{"formula": "Fe5Si3", "sg": "P63/mcm", "case": "(11-22) surface", "xc": "r2SCAN", "work function [eV]": 4.6}
{"formula": "(112)-oriented orthorhombic V-Mn-Os compound V₄Mn₃Os surface", "sg": "Pmmm", "xc": "r2SCAN", "work function [eV]": 4.6}
{"formula": "hexagonal lutetium iron oxide (Lu₂Fe₃O₇)", "sg": "P6₃/mmc", "case": "(0001) face", "xc": "r2SCAN", "work function [eV]": 3.8}
{"formula": "orthorhombic holmium nickel germanide (HoNiGe)", "sg": "Pnma", "case": "(101) face, NM calculation", "xc": "r2SCAN", "work function [eV]": 3.1}